Simulation summary

We ran LDA on HfZrTaTeSe5 in Cm and found that its electronic DOS in a window of about ±0.4 eV centered on the Fermi energy is 0.408 states/eV per atom.
We ran GAM on ZrGaSe in P4/nmm, tetragonal and found that its electronic DOS in a window of about ±0.4 eV centered on the Fermi energy is 0.499 states/eV per atom.
When Y15LuAs2P6Te8 in Cm, monoclinic is calculated with OFR2, the electronic DOS in a window of about ±0.4 eV centered on the Fermi energy is 0.363 states/eV per atom.
We ran GAM on Ga at the Si position (Ga_Si) in WCoGe2Si2 in P4/mmm, tetragonal (12.5% Ga) and found that its electronic DOS in a window of about ±0.4 eV centered on the Fermi energy is 0.324 states/eV per atom.
We ran rev-vdW-DF2 on Sc at the Mo position (Sc_Mo) in TaWMo2Se8 in Imm2, orthorhombic (1 in 4) (remark: doubtful: the cells may differ in a second way, such as a distortion that only some of them made, so their differences needn't come from the stated change) and found that its electronic DOS in a window of about ±0.4 eV centered on the Fermi energy is 0.528 states/eV per atom.
When neutral interstitial In (In_i) in Ag6InSb in P4/mmm, tetragonal (32-atom cell) is calculated with HSE, the electronic DOS in a window of about ±0.4 eV centered on the Fermi energy is 0.236 states/eV per atom.
When a neutral N vacancy (V_N) (site 2 of 3) in Hf4Zr2C3N3 in Pmm2, orthorhombic (24-atom cell) is calculated with LDA, the electronic DOS in a window of about ±0.4 eV centered on the Fermi energy is 0.263 states/eV per atom.
When a neutral Bi-on-Ag antisite in SrAg2BiF8 in P-1 (36-atom cell) is calculated with HSE, the electronic DOS in a window of about ±0.4 eV centered on the Fermi energy is 0.331 states/eV per atom.